First-principles data

C₈H₁₀ (Pbca, no. 61), (100) in-plane biaxial strain of -4.5%
functional: rVV10
remark: without LO-TO splitting
top zone-centre optical mode: 3336 1/cm

SnCdS₂ (P3̄m1, no. 164)
functional: PET-OMat-S (machine-learned potential)
remark: without LO-TO splitting
top zone-centre optical mode: 219 1/cm

Fe2Ir4Cu3 (C2/m)
functional: PET-OMat-S (machine-learned potential)
remark: without LO-TO splitting
top zone-centre optical mode: 236 1/cm

CdScRhPt (F4̄3m, no. 216)
functional: DFT-PBEsol
remark: without LO-TO splitting
top zone-centre optical mode: 224 1/cm

BeHgZn₃Se₅ (Imm2, no. 44)
functional: PET-OMAD-S (machine-learned potential)
remark: without LO-TO splitting
top zone-centre optical mode: 490 1/cm

Zr₆CrAs₂ (P6̄2m, no. 189)
functional: SevenNet-0 (machine-learned potential)
remark: without LO-TO splitting
top zone-centre optical mode: 186 1/cm

Fe₂Ru₅Si (Pbam, no. 55)
functional: DFT-PBEsol
remark: not the ground state; without LO-TO splitting
top zone-centre optical mode: 411 1/cm

HgBr2 (Cmc21), at 1.5 GPa
functional: rev-vdW-DF2
remark: without LO-TO splitting
top zone-centre optical mode: 215 1/cm

Ti2Nb2C3 (C2/m)
functional: PET-MAD-S 1.6 (machine-learned potential)
remark: without LO-TO splitting
top zone-centre optical mode: 688 1/cm

Ag2InGaTe4 (I-42m)
functional: DFT-r2SCAN
remark: without LO-TO splitting
top zone-centre optical mode: 210 1/cm

NaLi2InF6 (R3)
functional: SevenNet-0 (machine-learned potential)
remark: without LO-TO splitting
top zone-centre optical mode: 452 1/cm

Y₃Au₂Cu₃ (P6̄2m, no. 189)
functional: PET-OMat-S (machine-learned potential)
remark: without LO-TO splitting
top zone-centre optical mode: 179 1/cm

Au₆PbBi (Pmm2, no. 25)
functional: PET-MAD-S 1.6 (machine-learned potential)
remark: doubtful: it relaxed to a cell whose proportions differ from the given one's by over 8%; without LO-TO splitting
top zone-centre optical mode: 129 1/cm

PbPtO₃ (Cmcm, no. 63)
functional: MACE-MPA-0+D3(BJ) (machine-learned potential)
remark: without LO-TO splitting
top zone-centre optical mode: 530 1/cm

ordered Ga₀.₈Al₀.₂Sb (Cm, no. 8)
functional: PET-MAD-S 1.6 (machine-learned potential)
remark: without LO-TO splitting
top zone-centre optical mode: 320 1/cm

YAuPd₄ (F4̄3m, no. 216)
functional: DFT-r2SCAN
remark: without LO-TO splitting
top zone-centre optical mode: 300 1/cm

RePt₃ (P6₃/mmc, no. 194)
functional: SevenNet-0 (machine-learned potential)
remark: without LO-TO splitting
top zone-centre optical mode: 153 1/cm

AgPbSeBr (P4/nmm, no. 129)
functional: rVV10
remark: without LO-TO splitting
top zone-centre optical mode: 166 1/cm

C₁₄H₉I (Pnma, no. 62), 3 GPa
functional: PET-OMAD-S+D3(BJ) (machine-learned potential)
remark: doubtful: it relaxed to a cell whose proportions differ from the given one's by over 8%; without LO-TO splitting
top zone-centre optical mode: 3112 1/cm

TiNbAs (P4/nmm, no. 129)
functional: PET-OMat-S (machine-learned potential)
remark: without LO-TO splitting
top zone-centre optical mode: 262 1/cm

B₄Al₂PSb₅ (P3m1, no. 156)
functional: PET-OMAD-S (machine-learned potential)
remark: without LO-TO splitting
top zone-centre optical mode: 651 1/cm

EuNiSnGe₂ (I4mm, no. 107)
functional: SevenNet-l3i5 (machine-learned potential)
remark: without LO-TO splitting
top zone-centre optical mode: 242 1/cm

CoNi4 (I4/m)
functional: DFT-PBEsol
remark: without LO-TO splitting
top zone-centre optical mode: 275 1/cm

MgCu₅ (P6̄2m, no. 189)
functional: EAM (force field)
remark: without LO-TO splitting
top zone-centre optical mode: 326 1/cm